Calculated properties

1. Mg3CdTe4 [P-43m], Zn on Mg's site, an ordered alloy: DD-RSH-CAM minimum Zn–Te interatomic distance in charge state +2 2.58 angstrom, off-center displacement of Zn (charge state +2) 0.57 angstrom, minimum Zn–Te interatomic distance in charge state 0 2.70 angstrom, off-center displacement of Zn (charge state 0) 0.00 angstrom